Calculations on W on N's site in Mg3WN4 (Pmn21) (site 2a at 0 0.83 0.14) with HSE06 hybrid DFT (remark: further charges may be stable) yield a transition level below conduction band (+2/+1) of 2.33 eV and a transition level below conduction band (-1/-2) of 0.76 eV.
Calculations on Pt on Si's site in diamond cubic Si (Fd-3m) with r2SCAN with HSE06 band edges yield a transition level below conduction band (0/-1) of 0.12 eV. In experiments on Si (Fd-3m), the defect level below the conduction band is 0.23 eV (for Pt, acceptor -/0, substitutional).